LuAu2Zn in R-3m was studied in r2SCAN meta-GGA, where its shear modulus equals 22 GPa and its Young's modulus equals 61 GPa.
TiTa2MoSe2 in P4mm was studied in the learned potential PET-MAD, at its own relaxed structure and not DFT's, where its volume, as a learned potential alone relaxes it equals 18.78 Å³ per atom, its formation energy, as a learned potential alone relaxes it equals -0.706 eV per atom and its energy above rivals, as a learned potential alone relaxes it equals 77 meV per atom.
tetragonal Cu2S was studied in r2SCAN meta-GGA (remark: the crystal is unstable), where its energy to give off solid S equals 0.59 eV per S atom.
Within r2SCAN meta-GGA, Eu2ReC3H in Immm is found to have a shear modulus of 69 GPa and a Young's modulus of 174 GPa.